Computed values

formula, symmetry, case, method, remark, result
GeSi9, Imm2, +6.75% shear strain between [100] and [001], GFN1-xTB (tight binding), -, total energy per atom referenced to zero strain 17.78 meV/atom; shear stress component 3.772 GPa
B20 RuGe, -, "biaxial ε_∥ = -1.5%, (001) plane", GGA-PBEsol, -, total energy per atom referenced to zero strain 5.366 meV/atom; mean in-plane normal stress in the tension-positive convention -3.931 GPa
tetragonal PbTiO3, P4mm, uniaxial [110] strain of +0.8%, PET-OMat-S (machine-learned potential), doubtful: it relaxed to a cell whose proportions differ from the given one's by over 8%, total energy per atom referenced to zero strain 0.424 meV/atom; tension-positive uniaxial stress 1.267 GPa
orthorhombic ordered Sc0.75Al0.25N, Cmmm, uniaxial [001] strain of -1%, GGA-PBEsol, -, total energy per atom referenced to zero strain 1.347 meV/atom; tension-positive uniaxial stress -4.146 GPa
L10 AuCu, P4/mmm, "biaxial ε_∥ = -0.5%, (001) plane", EAM (force field), -, total energy per atom referenced to zero strain 0.295 meV/atom; mean in-plane normal stress in the tension-positive convention -0.666 GPa
wurtzite CdSe, P63mc, +1.5% biaxial strain in the (0001) plane, GGA-PBEsol, -, total energy per atom referenced to zero strain 3.037 meV/atom; mean in-plane normal stress in the tension-positive convention 1.235 GPa
orthorhombic Mn1 Nb2 Si6, C222, "biaxial ε_∥ = +3%, (001) plane", MACE-MPA-0 (machine-learned potential), -, total energy per atom referenced to zero strain 21.26 meV/atom; mean in-plane normal stress in the tension-positive convention 7.714 GPa
tetragonal Co2 P2 Sr1, I4/mmm, "uniaxial ε_[001] = +1.6%, ε_⊥ = 0", CHGNet 0.3.0 (machine-learned potential), -, total energy per atom referenced to zero strain 0.862 meV/atom; tension-positive uniaxial stress 1.050 GPa
cubic Na2 O1, Fm-3m, "uniaxial ε_[111] = +2.4%, ε_⊥ = 0", PET-OMat-S+D3(BJ) (machine-learned potential), -, total energy per atom referenced to zero strain 1.985 meV/atom; tension-positive uniaxial stress 1.905 GPa
orthorhombic Ge1 O4 Ti1, Cmmm, "biaxial ε_∥ = +1%, (010) plane", rigid-ion Morse (force field), -, total energy per atom referenced to zero strain 3.656 meV/atom; mean in-plane normal stress in the tension-positive convention 5.792 GPa
monoclinic ordered Mg0.25Zn0.75O, Cm, "biaxial ε_∥ = -4.5%, (100) plane", rigid-ion Morse (force field), -, total energy per atom referenced to zero strain 30.44 meV/atom; mean in-plane normal stress in the tension-positive convention -9.878 GPa
monoclinic Ge3 Se3 Sn1 Te1, Pm, "biaxial ε_∥ = -4.5%, (001) plane", rev-vdW-DF2, doubtful, total energy per atom referenced to zero strain 21.40 meV/atom
monoclinic Cu1 Zr1, Cm, "biaxial ε_∥ = +2.4%, (100) plane", MACE-MPA-0 (machine-learned potential), -, total energy per atom referenced to zero strain 5.055 meV/atom; mean in-plane normal stress in the tension-positive convention 1.991 GPa
monoclinic Ag1 Fe3 Ni2 Pt6, C2/m, "biaxial ε_∥ = -1.2%, (010) plane", SevenNet-0 (machine-learned potential), -, total energy per atom referenced to zero strain 3.305 meV/atom; mean in-plane normal stress in the tension-positive convention -3.067 GPa
B1 ZrN, -, "biaxial ε_∥ = +1.5%, (001) plane", PET-MAD-S 1.6 (machine-learned potential), -, total energy per atom referenced to zero strain 8.617 meV/atom; mean in-plane normal stress in the tension-positive convention 7.264 GPa
orthorhombic Al1 Nb1 O4, Cmmm, "biaxial ε_∥ = +2%, (001) plane", PET-OMat-S (machine-learned potential), -, total energy per atom referenced to zero strain 9.910 meV/atom; mean in-plane normal stress in the tension-positive convention 7.142 GPa
B2TaNbO8, I-4m2, +1% uniaxial strain along [110], MACE-MPA-0 (machine-learned potential), -, total energy per atom referenced to zero strain 0.593 meV/atom; tension-positive uniaxial stress 2.080 GPa
monoclinic Ge2 O6 Sn1, C2, "biaxial ε_∥ = +1.2%, (001) plane", GGA-PBE, -, total energy per atom referenced to zero strain 0.412 meV/atom; mean in-plane normal stress in the tension-positive convention 0.611 GPa
trigonal As1 Br1 Zn2, P3m1, "biaxial ε_∥ = -3%, (11-20) plane", DFT-LDA, -, total energy per atom referenced to zero strain 8.406 meV/atom; mean in-plane normal stress in the tension-positive convention -1.912 GPa
monoclinic Ge1 Ni2 Pd2 Si3, Pm, applied [010]–[100] shear of +4.5%, SevenNet-0 (machine-learned potential), doubtful: it relaxed to a cell whose proportions differ from the given one's by over 8%, total energy per atom referenced to zero strain 5.250 meV/atom; shear stress component 2.661 GPa
rhombohedral Ge2 Mg1 O6 Zn1, R3, "biaxial ε_∥ = +2%, (0001) plane", MACE-MPA-0 (machine-learned potential), -, total energy per atom referenced to zero strain 10.11 meV/atom; mean in-plane normal stress in the tension-positive convention 7.731 GPa
orthorhombic Au1 I1 Te2, Pmma, "biaxial ε_∥ = -3%, (010) plane", PBE+D3(BJ), -, total energy per atom referenced to zero strain 12.05 meV/atom; mean in-plane normal stress in the tension-positive convention -2.156 GPa
hexagonal C6 Nb5, P6_3/mcm, applied [11-20]–[0001] shear of +3.6%, PET-OMat-S (machine-learned potential), -, total energy per atom referenced to zero strain 5.788 meV/atom; shear stress component 4.241 GPa
orthorhombic Mg1 Pb2 S2 Se1, Immm, "biaxial ε_∥ = -3.6%, (001) plane", PET-MAD-S 1.6 (machine-learned potential), -, total energy per atom referenced to zero strain 21.73 meV/atom; mean in-plane normal stress in the tension-positive convention -4.142 GPa